DFT results

* Au5 Mn1 (Pmmn, no. 59), +2.4% biaxial strain in the (100) plane: SevenNet-0 (machine-learned potential) energy relative to the unstrained cell 2.477 meV/atom, mean in-plane stress, positive in tension 0.896 GPa
* magnesium indium sulfide (P63mc, no. 186), +0.5% uniaxial strain along [1-100]: r²SCAN+D3(BJ) energy relative to the unstrained cell 0.104 meV/atom, uniaxial stress, positive in tension 0.292 GPa
* Mg1 Sb4 Sr4 Zn1 (Cm, no. 8), +0.75% biaxial strain in the (001) plane: r²SCAN energy relative to the unstrained cell 0.720 meV/atom, mean in-plane stress, positive in tension 0.490 GPa
* orthorhombic SRO, +2.25% shear strain between [100] and [010]: PET-OMat-S (machine-learned potential) energy relative to the unstrained cell 1.302 meV/atom, shear stress 1.524 GPa
* Co2 Mo1 Si3 Ti3 (Amm2, no. 38), -1% biaxial strain in the (001) plane: MACE-MPA-0 (machine-learned potential) energy relative to the unstrained cell 2.718 meV/atom, mean in-plane stress, positive in tension -3.246 GPa
* Br4 Cl2 Lu1 Y1 (C2, no. 5), +1.5% biaxial strain in the (001) plane: r²SCAN+D3(BJ) energy relative to the unstrained cell 1.580 meV/atom, mean in-plane stress, positive in tension 0.597 GPa
* Ge1 Si1 Sn2 (R-3m, no. 166), +2.4% biaxial strain in the (11-20) plane, other dimensions held: PET-OMat-S (machine-learned potential) energy relative to the unstrained cell 11.06 meV/atom, mean in-plane stress, positive in tension 2.422 GPa
* Cd1 Pb2 S4 Sn1 (P4mm, no. 99), +0.5% biaxial strain in the (001) plane: BEEF-vdW energy relative to the unstrained cell 0.386 meV/atom, mean in-plane stress, positive in tension 0.572 GPa